Computed values

## Rb2CuICl3 (space group Aea2, No. 41)
r2SCAN+rVV10 results
b-axis electron effective mass: 3.2 mₑ
electron effective mass along [100]: 3.2 mₑ

## Nd5As4O12Cl3 (space group P2/c, No. 13)
r2SCAN meta-GGA results
me* at 10° from a: 1.1 mₑ
electron mass 10° off the ab-plane normal: 5.0 mₑ
b-axis electron effective mass: 6.9 mₑ

## sodium scandium vanadium selenide (Na4Sc3VSe8) (space group R-3m, No. 166)
r2SCAN meta-GGA results
me* in the ab plane: 2.5 mₑ
me*[001]: 44 mₑ

## MgIn2Te4 (space group R-3m)
r2SCAN+rVV10 results
me* in the ab plane: 0.12 mₑ
me*[001]: 0.14 mₑ

## Ba2Sr(BO3)2 (space group R-3m, No. 166)
r2SCAN meta-GGA results
me* in the ab plane: 0.72 mₑ
me*[001]: 0.42 mₑ

## MgBr2·9H2O (space group C2/c)
r2SCAN+rVV10 results
b-axis electron effective mass: 0.44 mₑ
effective electron mass along a*: 0.44 mₑ
me*[001]: 0.45 mₑ

## potassium sodium yttrium chloride (KNa2YCl6) (space group R3, No. 146)
r2SCAN+rVV10 results
me* in the ab plane: 10 mₑ
me*[001]: 15 mₑ

## rubidium palladium telluride (Rb2PdTe2) (space group Immm, No. 71)
r2SCAN+rVV10 results
electron effective mass along [100]: 0.31 mₑ
b-axis electron effective mass: 0.39 mₑ
me*[001]: 7.4 mₑ

## Li2Te2O5 (space group P21/c)
r2SCAN+rVV10 results
me* at 19° from the (100) plane normal: 2.3 mₑ
electron effective mass at 19° from the c axis: 3.7 mₑ
b-axis electron effective mass: 5.6 mₑ

## indium aluminum telluride (InAl4Te7) (space group Pmn21, No. 31)
r2SCAN+rVV10 results
electron effective mass along [100]: 1.4 mₑ
b-axis electron effective mass: 2.4 mₑ
me*[001]: 17 mₑ

## potassium protactinium vanadium oxide (K2PaV2O7) (space group C2/m, No. 12)
r2SCAN+U results
effective mass mn* for electrons 8° away from [101]: 2.4 mₑ
b-axis electron effective mass: 5.8 mₑ
effective mass mn* for electrons 15° away from [10−1]: 8.8 mₑ

## Y3AlTe6 (space group Cmc21)
r2SCAN+rVV10 results
electron effective mass along [100]: 0.25 mₑ
b-axis electron effective mass: 1.1 mₑ
me*[001]: 1.5 mₑ

## TlInSiF6 (space group P3m1, No. 156)
r2SCAN meta-GGA results
me* in the ab plane: 0.81 mₑ
me*[001]: 0.89 mₑ

## C20H24N2O6 (space group P-1, No. 2)
r2SCAN+rVV10 results
effective mass mn* for electrons 26° away from [1−10]: 1.5 mₑ
effective mass mn* for electrons 14° away from [01−1]: 6.8 mₑ
effective mass mn* for electrons 14° away from [110]: 12 mₑ

## CsSbS6 (space group P21/c)
r2SCAN+rVV10 results
electron effective mass along [100]: 0.18 mₑ
electron effective mass perpendicular to the ab plane: 4.2 mₑ
b-axis electron effective mass: 13 mₑ

## LiInSeS (space group I212121, No. 24)
r2SCAN meta-GGA results
electron effective mass along [100]: 0.29 mₑ
b-axis electron effective mass: 0.30 mₑ
me*[001]: 0.32 mₑ